crystal & space group & functional & result \\
\hline
CrVWO$_6$ & P$\bar{3}$1c & r2SCAN+U & magnitude of the O quadrupole coupling constant 2.61 MHz; maximum oxygen nuclear quadrupole resonance (NQR) frequency 0.703 MHz \\
Mn$_2$GeC & P6$_3$/mmc & r²SCAN & magnitude of the Ge quadrupole coupling constant 70.0 MHz; maximum germanium nuclear quadrupole resonance (NQR) frequency 11.7 MHz; V$_{zz}$(C) 0.50 ×10²¹ V/m²; quadrupole asymmetry parameter for carbon 0.00 \\
Sc2MoO6 & P42/mnm & r²SCAN & magnitude of the Mo quadrupole coupling constant 1.91 MHz; maximum molybdenum nuclear quadrupole resonance (NQR) frequency 0.555 MHz \\
SrNiC2 & Amm2 & r²SCAN & magnitude of the Ni quadrupole coupling constant 47.0 MHz; maximum nickel nuclear quadrupole resonance (NQR) frequency 23.5 MHz; V$_{zz}$(C) -4.37 ×10²¹ V/m²; quadrupole asymmetry parameter for carbon 0.67 \\